Computed values

1. single Ga atom on freestanding 1H-WS$_2$ monolayer with an S divacancy formed by removing the top and bottom S atoms of one column, adsorbed state, relaxed: r2SCAN+rVV10 Bader partial charge of gallium 0.43 e, m$_{Hirshfeld}$(Ga) 0.04 μB, total magnetisation 1 μB, nearest-neighbor Ga–W distance 3.12 Å
2. α-Al2O3 [R-3c], Hf on Al's site next to interstitial H, charge -1, C1 but nearly C3 symmetry, local vibrational mode: the highest of 3, mainly a stretch of Hf-H: r2SCAN meta-GGA mode frequency (harmonic) 2365 cm⁻¹, harmonic frequency with the defect's H replaced by D 1682 cm⁻¹
3. amorphous 5:1:3 indium-gallium-zinc oxide, O atom (bonded to 3 In and 1 Zn at 1.99 to 2.31 Å), defect-free quenched configuration #2: r2SCAN with semicore states (remark: such values missed their lab check; a learned potential made the glass) ¹⁷O quadrupolar coupling constant C_Q 1.91 MHz
4. SiH4 adsorbed on fluorinated bixbyite Y2O3(111), with 3.1 bridging F per nm², coverage 0.52 per nm², intact: RPBE-D3//r2SCAN+rVV10 (remark: not checked against measurements) adsorbate binding energy E$_b$ (more negative = stronger binding) -0.18 eV